According to HSE06, a (100)-oriented surface of Cd4ZnSeTe4 [I-4m2] (t_film = 4.5 Å) has a mean distance to the nearest neighbour of 2.661 Å, a distance between the film's outermost nuclei of 2.917 Å and a shortest distance between two atoms of 2.570 Å.
According to r2SCAN+D3(BJ), a sheet of TaMoSe4 [Pmma] (3L) has a mean distance to the nearest neighbour of 2.550 Å, a height between the outermost atoms of 16.19 Å and a mean spacing of the layers of 6.428 Å.
According to r²SCAN, the (010) surface of HfW2RuO8 [Cmm2] (3.4 Å film) has a mean distance to the nearest neighbour of 1.910 Å, a distance between the film's outermost nuclei of 2.600 Å and a shortest distance between two atoms of 1.869 Å.
According to HSE06, a (100)-oriented surface of Cs2SnBrI3 [Immm] (t_film = 8.6 Å) has a mean distance to the nearest neighbour of 3.269 Å, a distance between the film's outermost nuclei of 5.942 Å and a shortest distance between two atoms of 2.814 Å.
At the r²SCAN level, a (101)-oriented surface of CuAl5 [P4/mmm] (t_film = 8.2 Å) shows a mean distance to the nearest neighbour of 2.630 Å, a distance between the film's outermost nuclei of 7.237 Å and a shortest distance between two atoms of 2.490 Å.
According to PBEsol, a (10-10) film of ScPtSn (about 8 Å thick, with Ni for the outermost Pt) has a mean distance to the nearest neighbour of 2.612 Å, a height between the outermost atoms of 6.711 Å and a distance from a replaced site to the nearest atom of the rest of the film of 2.464 Å.
According to PBEsol, a (001)-oriented surface of Au2GeBi2 [P-1] (t_film = 9.0 Å) has a mean distance to the nearest neighbour of 2.623 Å, a distance between the film's outermost nuclei of 7.071 Å and a shortest distance between two atoms of 2.473 Å.
According to r²SCAN, a (100)-oriented surface of Ti3MoIr2 [Cmmm] (t_film = 8.7 Å) has a mean distance to the nearest neighbour of 2.628 Å, a distance between the film's outermost nuclei of 6.727 Å and a shortest distance between two atoms of 2.543 Å.
According to r²SCAN, a (100)-oriented surface of YIrSi3 [I4mm] (t_film = 4.2 Å) has a mean distance to the nearest neighbour of 2.493 Å, a distance between the film's outermost nuclei of 2.329 Å and a shortest distance between two atoms of 2.371 Å.
At the PBEsol level, a (100) film of BaPd2Sb2 (about 7 Å thick, with Ni for the outermost Pd) shows a mean distance to the nearest neighbour of 2.707 Å, a height between the outermost atoms of 4.936 Å and a distance from a replaced site to the nearest atom of the rest of the film of 2.474 Å.
According to r²SCAN, a (110)-oriented surface of Ca4ZnAl [P4/mmm] (t_film = 10.4 Å) has a mean distance to the nearest neighbour of 3.086 Å, a distance between the film's outermost nuclei of 7.992 Å and a shortest distance between two atoms of 3.030 Å.
According to HSE06, a (100)-oriented surface of Ca2RhF8 [C2/m] (t_film = 9.0 Å) has a mean distance to the nearest neighbour of 2.009 Å, a distance between the film's outermost nuclei of 7.074 Å and a shortest distance between two atoms of 1.827 Å.
According to r²SCAN, a (001)-oriented surface of Ba2Se3 [P-1] (t_film = 6.5 Å) has a mean distance to the nearest neighbour of 2.927 Å, a distance between the film's outermost nuclei of 3.552 Å and a shortest distance between two atoms of 2.737 Å.
According to r²SCAN, a (11-20)-oriented surface of InAlPSb [R3m] (t_film = 6.3 Å) has a mean distance to the nearest neighbour of 2.538 Å, a distance between the film's outermost nuclei of 5.319 Å and a shortest distance between two atoms of 2.321 Å.
According to r²SCAN, a (110)-oriented surface of Y2ZrAs3 [I4/mmm] (t_film = 11.3 Å) has a mean distance to the nearest neighbour of 2.758 Å, a distance between the film's outermost nuclei of 8.868 Å and a shortest distance between two atoms of 2.594 Å.
According to r²SCAN, a (100)-oriented surface of CoAl3 [P42/mnm] (t_film = 12.4 Å) has a mean distance to the nearest neighbour of 2.348 Å, a distance between the film's outermost nuclei of 10.90 Å and a shortest distance between two atoms of 2.299 Å.